First-principles data

compound & symmetry & system & functional & remark & defect formation energy with E$_{F}$ halfway between the VBM and CBM [eV] & stable charge state q at midgap E$_{F}$ [e] \\
\hline
monoclinic ZrO2 & P21/c & Ir on Zr's site, with the pure elements as reservoirs & r²SCAN with HSE06 band edges & not checked against measurements & 10.26 & 0.00 \\
HfZrO4 & P21 & interstitial As, an ordered alloy, with the pure elements as reservoirs & rev-vdW-DF2 with HSE06 band edges & a lower state may be missing; not checked against measurements & 6.38 & 1 \\